{"formula": "charge-compensated Ba-doped tetragonal Hf₀.₂₅Zr₀.₇₅O₂ (P42/nmc) with Ba on 3.12% of cation sites and vacancies on 1.56% of O sites", "case": "stress-free, one quasi-random Zr24Hf7BaO63 cell", "xc": "r2SCAN+rVV10", "effective coordination number around Ba": 8.2, "d_mean(Ba), bond length [Å]": 2.617, "effective coordination number around Zr": 6.7, "d_mean(Zr), bond length [Å]": 2.154, "effective coordination number around Hf": 6.4, "d_mean(Hf), bond length [Å]": 2.125}
{"formula": "polar orthorhombic HfO₂ (space group 29) with cation-site Ba at 6.25% and compensating O vacancies on 3.12% of the O sublattice", "case": "clamped to the polar phase's (001) plane at +2% biaxial strain, in its own lowest orientation, one quasi-random Hf30Ba2O62 cell", "xc": "r2SCAN+rVV10", "effective coordination number around Ba": 6.7, "d_mean(Ba), bond length [Å]": 2.615, "effective coordination number around Hf": 6.4, "d_mean(Hf), bond length [Å]": 2.129, "effective coordination number around O": 3.2, "d_mean(O), bond length [Å]": 2.130}